DFT results

Formula  Symmetry  Case  Functional  Remark  Result
titanium tantalum nitride (TiTaN2)  No. 141  Ni interstitial (Ni(i)), an ordered alloy  optB86b-vdW on r2SCAN geometries  not checked against measurements  solution energy (against bulk Ni) 5.79 eV
free pair of neutral yttrium and xenon atoms  -  lowest electronic state found, relative to the separate atoms  scalar-relativistic PBE0  not checked against measurements  interaction energy (1.4 Å apart) 67.84 eV; interaction energy (1.5 Å apart) 48.73 eV; interaction energy (1.6 Å apart) 34.82 eV; interaction energy (1.8 Å apart) 17.83 eV; interaction energy (2 Å apart) 9.192 eV; interaction energy (2.2 Å apart) 4.668 eV
bare TiN(100)  -  WF6 adsorbed on a full inhibitor layer of aniline (bound by aniline → C6H6N* + ½ H2; 4.5 per nm²), less one molecule per cell,, 1.78 nm² cell  transition-state theory on optB88-vdW//r2SCAN+rVV10  not checked against measurements; it binds more strongly between the inhibitors; the adsorbed precursor is ionized, so this holds only at about one per cell; with estimated vibrations  Arrhenius activation energy of molecular desorption (400 °C) 0.67 eV; log10 of the rate constant of molecular desorption in s⁻¹ (250 °C) 9.0; log10 of the rate constant of molecular desorption in s⁻¹ (400 °C) 10.5; log10 of the rate constant of molecular desorption in s⁻¹ (550 °C) 11.4
CH3F on an otherwise clean Cu(111) surface  -  coverage 1.14 per nm², intact  vdW-DF2  the same calculation in r2SCAN+rVV10 missed its lab check  adsorption energy (negative if bound) -0.20 eV
reaction AlH(N(CH3)2)* → AlH* + N(CH3)2* on Al-terminated γ-TiAl(110)  -  -  rev-vdW-DF2  this method puts whole depositions too far uphill  reaction energy (each species adsorbed separately) 0.22 eV
hexagonal BN  -  H–vacancy defect pair (H(i)–V(B)), at the measured lattice, charge -1, C2v symmetry, local vibrational mode: the only one, mainly a stretch of N-H  DFT-r2SCAN  -  share of the mode's kinetic energy (on the defect's H) 0.93; share of the mode's kinetic energy (on an N 1.02 Å from the defect's H) 0.07; angle of the motion from the c axis (for the defect's H) 90 degrees
wurtzite-type AlN with calcium substituted on 16.7% and silicon on 16.7% of the cation sites  -  (0001) film at 0% biaxial strain, one quasi-random Al32Ca8Si8N48 cell  HSE06 on r2SCAN+rVV10 geometries  this method missed its lab check  calculated band gap (counting any defect levels) 3.67 eV
stack of HfO2/SiO2 on Si0.5Ge0.5(001) strained to Si  -  interface 2, the first interface of SiO2 with HfO2  HISS  one small model of the interface; the alloy is an ordered stand-in; the same calculation in HSE06 missed its lab check  valence band offset (VBM of amorphous SiO2 less that of amorphous HfO2) -0.39 eV; conduction band offset (CBM of amorphous HfO2 less that of amorphous SiO2) -1.80 eV
Mo(110) (clean surface)  -  (1-ethyl-1,4-cyclohexadiene)(ethylbenzene)ruthenium adsorbed, 1.12 nm² cell, gas at 10 Pa  transition-state theory on optB88-vdW//r2SCAN+rVV10  not checked against measurements; crowded by its periodic images; the adsorbed molecule has a nearly broken bond  log10 of the equilibrium fractional coverage by the intact molecule, ignoring reactions (250 °C) 0.0
free-standing (110) film of 16 cation layers cut from zinc blende (F-43m) GaN  -  indexed on a 4.5 × 4.5 × 4.5 Å cell, bare  one-shot HSE06 on r2SCAN+rVV10 orbitals and geometries  not checked against measurements; the k-mesh can miss a band edge  ionisation energy (mean of both faces) 6.55 eV; electron affinity (mean of both faces) 3.76 eV; calculated band gap (counting any surface states) 2.79 eV
gaseous Ir(allyl)(CO)3⁺  -  doublet, cation of: (allyl)tricarbonyliridium  ωB97X-D3(BJ)  -  shortest Ir-C distance (center to ligand) 1.974 Å; longest Ir-C distance (center to ligand) 2.219 Å; smallest C-Ir-C angle 97 degrees; largest C-Ir-C angle 98 degrees; smallest C-Ir-allyl angle 100 degrees; largest C-Ir-allyl angle 128 degrees
gaseous Ru(cod)(CO)2  -  name: dicarbonyl(1,5-cyclooctadiene)ruthenium  binary-encounter-Bethe (BEB) theory on Hartree-Fock orbitals with an ωB97M-V threshold  not checked against measurements; Hartree-Fock's electronic state may differ from DFT's  total electron-impact ionization cross section at 50 eV 27.4 Å²; total electron-impact ionization cross section at 70 eV 29.4 Å²; total electron-impact ionization cross section at 100 eV 29.1 Å²; total electron-impact ionization cross section at 200 eV 23.7 Å²; total electron-impact ionization cross section at 500 eV 14.2 Å²; total electron-impact ionization cross section at 1000 eV 8.66 Å²
gas-phase reaction Sb(OEt)3 → Sb(OH)(OEt)2 + C2H4  -  -  CCSD(T)//PBE0-D3(BJ)  not checked against measurements  activation enthalpy at 298 K (one step) 253.4 kJ/mol
gas-phase reaction Sb(SiMe3)3 → Sb(SiMe3)2 + SiMe3  -  -  a collision-limit estimate on r2SCAN-D4//PBE0-D3(BJ)  not checked against measurements  log10 of an upper bound on the high-pressure rate constant in s⁻¹ (200 °C) -6.9; log10 of an upper bound on the high-pressure rate constant in s⁻¹ (300 °C) -2.1; log10 of an upper bound on the high-pressure rate constant in s⁻¹ (400 °C) 1.2
amorphous indium gallium zinc oxide (In:Ga:Zn = 2:3:1 in atomic ratio) with interstitial oxygen  -  charge 0, as a peroxide ion, with O bonded to Ga at 1.93 Å, Ga at 1.96 Å, and O bonded to Ga at 2.00 Å, Ga at 2.07 Å  DFT-r2SCAN  a learned potential made the glass  O-O bond length 1.474 Å; highest harmonic wavenumber of the defect's atoms, with the host held 864 cm-1; mean Bader charge of that O -0.72 e
c-Si  -  Ti interstitial (Ti(i)), charge +1, spin 3/2, about Td symmetry, nucleus: Si with 4 Si at 2.33 to 2.42 Å and 1 Ti at 2.47 Å, 2.47 Å from the atom with the most spin, mean of 4 alike  DFT-HSE06  -  net spin on the atom (in its Voronoi cell) 0.051 electrons; net s spin on the atom (in its PAW sphere) -0.003 electrons; net p spin on the atom (in its PAW sphere) -0.011 electrons; net d spin on the atom (in its PAW sphere) 0.015 electrons
reaction IrCp(CO)2(g) + 1/4 CH3OH(g) → Ir(s) + CpH(g) + 9/4 CO(g)  -  -  ωB97M(2) with measured sublimation enthalpies  the same calculation in ωB97M-V missed its lab check  reaction enthalpy at 298 K 1.81 eV
an extra In atom in amorphous Si3N4  -  charge +1, Fermi level at mid-gap, mean over cells' lowest sites  r2SCAN+rVV10 on r2SCAN geometries  not checked against measurements; a learned potential made the glass; the guest binds to a flaw of the glass in some cells; the glass settled further in some cells  solution energy (against bulk In) 1.23 eV; solution energy (against a free In atom) -1.42 eV
AlN  P63mc  extrinsic stacking fault on (0001)  LDA on r2SCAN geometries  not checked against measurements  fault energy 303 mJ/m²
non-defect O atom near the interface of a-InGa3Zn2O8 with an a-HfO2 overlayer  -  1.7 Å into the amorphous InGa3Zn2O8 from interface 2, total charge +1, reaction: O-H → H on another O, sought towards the channel's middle  r2SCAN + harmonic transition-state theory  one path at one site in one model; only H's modes are counted, with one too many at the saddle; no tunnelling; not checked against measurements  kinetic isotope effect on the forward rate, hydrogen over deuterium (at 125 °C) 1.9; kinetic isotope effect on the forward rate, hydrogen over deuterium (at 400 °C) 1.4; kinetic isotope effect on the reverse rate, hydrogen over deuterium (at 125 °C) 2.0; kinetic isotope effect on the reverse rate, hydrogen over deuterium (at 400 °C) 1.5
the gas-phase dissociation OtBu⁺ (rearranged) → tBu + O⁺  -  parent molecule: tert-butoxyl radical  ωB97M-V//ωB97X-D3(BJ)  not checked against measurements; unsure, as CCSD(T) disagrees  dissociation energy at 0 K 11.93 eV
amorphous InGaZnO_x (In/Ga/Zn molar ratio 4/1/1)  -  In atom (bonded to 5 O; 2.61 Å from the defect) at an O vacancy holding two H (charge +2; as one H on metal and a hydroxyl; the missing O was bonded to 3 In and 1 Ga; nearest metals In at 2.2 Å, In at 2.2 Å, In at 2.3 Å, Ga at 2.4 Å and In at 3.1 Å)  DFT-r2SCAN  not checked against measurements; a learned potential made the glass; without the cell's charged background, about 0.2 eV higher per unit of positive charge; with the core hole its sign may differ  initial-state In 1s binding-energy shift (relative to its element's mean in the defect-free film) 0.08 eV; initial-state In 1s binding-energy shift (relative to the same atom without the defect) 0.29 eV
α-PbO2-structured TiO2 with 4 Ce replacing Ti for every 8 formula units  -  one quasi-random cell, stress-free, space group P1  HSE06 on r2SCAN+rVV10 geometries  not checked against measurements; the α-PbO2-type cell is probably only metastable; the α-PbO2-type cell is partly reconstructed; the α-PbO2-type cell's phonons weren't tested  calculated band gap 3.36 eV
an O vacancy near the interface of amorphous Al2O3 on amorphous In3GaZn2O8  -  1.2 Å into the amorphous Al2O3 from interface 1, at a site bonded to 3 Al  HISS  one site in one model; not converged with the cell's size; a lower structure may be missing; the same calculation in HSE06 missed its lab check  effective correlation energy U (charge +1) -2.72 eV